Calculated properties

1. ITZO glass (Sn:Zn:In = 63:26:11): r2SCAN+rVV10 (remark: a learned potential made the glass; this method failed its lab check; its conductivities tend to be low) Allen-Feldman thermal conductivity at 300 K 0.815 W/(m K), thermal diffusivity at 300 K 0.322 mm²/s
2. Si21.5B16.9O48N13.6 glass: r2SCAN+rVV10 (remark: a learned potential made the glass) electronic dielectric constant 2.43, static dielectric constant 4.24